Simulation summary

Calculations on WMoS2Se2 (space group P-6m2) with PBEsol+D3(BJ)-ATM yield a bulk elastic modulus of 73 GPa.

With DFT-PBE, we obtain for CdZn3Se2Te2 (space group P-4m2) a directionally averaged hole effective mass (harmonic mean) of 0.167 m_e.

With DFT-PBE, we obtain for NaBaHfBiO6 (space group F-43m) (remark: doubtful) a volume per atom of 15 Å^3/atom.

Calculations on Sn2Ge2SSe3 (space group Pm) (at p = 2 GPa) with rev-vdW-DF2 yield a volume per atom of 23 Å^3/atom.

With DFT-r2SCAN, we obtain for AgCuCr3O7 (space group Fmmm) a magnetic moment of 0.5 μB per atom.

Calculations on Ga2AlNAs2 (space group P3m1) with MACE-MPA-0 (machine-learned potential) yield a Hill shear modulus of 33.16 GPa, an E_VRH of 87.75 GPa, a stiffness matrix element C11 of 116.1 GPa, a stiffness matrix element C12 of 55.01 GPa, a stiffness matrix element C13 of 59.71 GPa and a stiffness matrix element C33 of 179.6 GPa.

Calculations on Ca2BiNbO6 (space group Pmm2) with DFT-PBE (remark: doubtful) yield a conduction-band effective mass of 2.29 m_e.

With DFT-r2SCAN, we obtain for BaFI (space group P4/nmm) (same cell size and shape as BaFBr) a conduction-band effective mass of 0.43 m_e.

Calculations on Ga2Al2PAs3 (space group Cm) (uniaxial strain ε = -2% along [100]) with DFT-PBE yield a directionally averaged hole effective mass (harmonic mean) of 0.199 m_e.

With RPBE, we obtain for Mn3FeNi12 (space group P4/mmm) (+4.5% biaxial strain in the (001) plane) a magnetic moment of 1.2 μB per atom.

Calculations on RuAl2 (space group Fddd) (+2% uniaxial strain along [100], other dimensions held) with DFT-PBEsol yield a strain energy of 5.462 meV per atom and a stress along the uniaxial loading direction (positive for tension) of 6.553 GPa.

With DFT (LDA), we obtain for VNbN2 (space group P3m1) an electronic density of states near the Fermi level (within about 0.2 eV) of 0.518 states/eV per atom and an average v_F of 2.823 10⁵ m/s.

With vdW-DF-C09, we obtain for NaLiNb2O6 (space group R3) (at p = 4 GPa) a volume per atom of 11 Å^3/atom.

With WC, we obtain for CuCo3 (space group Cmmm) (on the lattice of IrCo3) an electronic density of states near the Fermi level (within about 0.2 eV) of 1.264 states/eV per atom, an average v_F of 2.467 10⁵ m/s, a spin polarisation in the vicinity of the Fermi level of -72.79 % and a maximum site-projected spin moment of 1.768 μ_B.

With PET-MAD-S 1.6 (machine-learned potential), we obtain for SnPb2S3 (space group I4/mmm) a formation energy from the elements of -0.6 eV/atom.

With PBE+D3(BJ), we obtain for HfZrS4 (space group P2/m) (remark: doubtful) an ε_s of 34.

With vdW-DF-C09, we obtain for Ga4N2PAs (space group I-42m) (remark: doubtful: it includes the strain energy of another functional's geometry) a formation energy from the elements of -0.3 eV/atom.

With PET-OMat-S (machine-learned potential), we obtain for Pd2GeSi (space group P21) a formation energy from the elements of -0.4 eV/atom.

Calculations on HgS (space group P63mc) with r2SCAN0 yield a calculated VBM–CBM gap of 1.2 eV. In the lab, HgS (hexagonal, P3121) shows a band gap of 2.0 eV (300 K).

Calculations on zinc-blende SiGe (space group F-43m) (+1.6% biaxial strain in the (110) plane) with DFT-PBE yield a volume per atom of 23 Å^3/atom.

With PET-MAD-S 1.6 (machine-learned potential), we obtain for WMo3N4 (space group P63mc) (+2% biaxial strain in the (0001) plane) a strain energy of 10.50 meV per atom and a mean in-plane normal stress in the tension-positive convention of 8.097 GPa.

Calculations on CoPt2Ni (space group Cmmm) (+2% biaxial strain in the (010) plane) with DFT-PBEsol yield an a-axis lattice constant of 5.453 Å, a b lattice parameter of 7.049 Å, a c of 2.724 Å, a ρ_calc of 16.11 g/cm^3, a mean nearest-neighbour distance of 2.611 Å and a shortest Pt nearest-neighbour distance of 2.611 Å.

Calculations on Mg6S4TeSe (space group P3) ((0001) plane strained biaxially by -1.2%) with PBE0@PBE yield a calculated minimum direct band gap of 4.300 eV.

With SevenNet-l3i5 (machine-learned potential), we obtain for Ga6SbAs5 (space group P3m1) ((11-20) plane strained biaxially by +4.5%) a strain energy of 30.07 meV per atom and a mean in-plane normal stress in the tension-positive convention of 4.105 GPa.

With DFT-PBEsol, we obtain for NbCoPb (space group F-43m) ((110) plane strained biaxially by +4.5%) a strain energy of 46.60 meV per atom and a mean in-plane normal stress in the tension-positive convention of 8.804 GPa.

With DFT (LDA), we obtain for PtCoO2 delafossite an average v_F of 5.212 10⁵ m/s.

Calculations on Ag5PS4Cl2 (space group Amm2) (uniaxial strain ε = +2% along [001]) with DFT-PBEsol (remark: doubtful) yield a directionally averaged hole effective mass (harmonic mean) of 1.413 m_e.

Calculations on Zn2STe (space group R3m) with MACE-MPA-0 (machine-learned potential) yield a softest optical mode frequency at q = 0 (negative if unstable) of 51.53 cm^-1.

Calculations on Zn2SnGeO6 (space group R3) ((0001) plane strained biaxially by -1.6%) with DFT-PBEsol yield a volume per atom of 10 Å^3/atom.

With SevenNet-l3i5 (machine-learned potential), we obtain for GaAlO3 (space group Cm) ((001) plane strained biaxially by +0.75%) a strain energy of 1.246 meV per atom and a mean in-plane normal stress in the tension-positive convention of 2.571 GPa.

Calculations on AgCuPdSn (space group R3m) with r2SCAN+SOC yield an electronic density of states near the Fermi level (within about 0.2 eV) of 0.317 states/eV per atom.

With HSE06@PBE, we obtain for InAlN2 (space group Cm) (-1.2% biaxial strain in the (100) plane) a calculated minimum direct band gap of 2.382 eV. Experimentally, Al0.5In0.5N (alloy, wurtzite, P63mc) has an optical gap of 2.56 eV (film, sputtered on sapphire, degenerate n-type 10^20-10^21 cm-3, Burstein-Moss shifted).